First-principles data

We ran hybrid DFT (HSE06) on CsRbHgTe in P4222 and found that its energy relative to the F-43m order is -3.762 meV/atom.
We ran r2SCAN+rVV10 on CaTiIrAl in P-42m (remark: doubtful: it includes the strain energy of another functional's geometry) and found that its energy relative to the F-43m order is 76.96 meV/atom.
When KBaHgSb in P4_2/mmc, no. 131 is calculated with N12-SX (remark: doubtful: it includes the strain energy of another functional's geometry), the energy relative to the F-43m order is 14.32 meV/atom.
We ran rev-vdW-DF2 on LiMgPdSn in P4_222, no. 93 (remark: doubtful: it includes the strain energy of another functional's geometry) and found that its energy relative to the F-43m order is 52.12 meV/atom.
We ran SG4 on MgScRhPt in P4_2/mmc, no. 131 (remark: doubtful) and found that its energy relative to the F-43m order is -16.62 meV/atom.
When NaLuRhSb in P-43m, no. 215 is calculated with mBEEF (remark: doubtful: it includes the strain energy of another functional's geometry), the energy relative to the F-43m order is 157.6 meV/atom.
When BeZrIrAl in P-43m, no. 215 is calculated with r2SCAN-L (remark: doubtful: it includes the strain energy of another functional's geometry), the energy relative to the F-43m order is 127.9 meV/atom.
We ran BEEF-vdW on HfCoPdIn in P4/nmm, no. 129 (remark: doubtful: it includes the strain energy of another functional's geometry) and found that its energy relative to the F-43m order is -60.98 meV/atom.
We ran DFT (r2SCAN) on HfMnRhFe in P4/nmm, no. 129 (remark: doubtful: it includes the strain energy of another functional's geometry) and found that its energy relative to the F-43m order is 65.42 meV/atom.
We ran r2SCAN+SOC on ErPtSb in P4_2/mmc, no. 131 (remark: doubtful: it includes the strain energy of another functional's geometry) and found that its energy relative to the F-43m order is 407.9 meV/atom.
When IrRhZnAl in P4222 is calculated with DFT (PBEsol), the energy relative to the F-43m order is 2.295 meV/atom.
When TiPtGe in P-43m, no. 215 is calculated with r2SCAN+rVV10 (remark: doubtful: it includes the strain energy of another functional's geometry), the energy relative to the F-43m order is 335.1 meV/atom.
We ran OFR2 on Sc6AlGaO in P4/nmm, no. 129 (remark: doubtful: it includes the strain energy of another functional's geometry) and found that its energy relative to the F-43m order is -0.209 meV/atom.
When TaRuCoGa in P4/nmm, no. 129 is calculated with MACE-MPA-0 (machine-learned potential), the energy relative to the F-43m order is -33.41 meV/atom.
We ran hybrid DFT (HSE06) on KNaMnH6 in P4/nmm, no. 129 (remark: doubtful: it includes the strain energy of another functional's geometry) and found that its energy relative to the F-43m order is -9.365 meV/atom.
We ran hybrid DFT (HSE06) on MgHfPtZn in P4/nmm (remark: doubtful: it includes the strain energy of another functional's geometry) and found that its energy relative to the F-43m order is 40.33 meV/atom.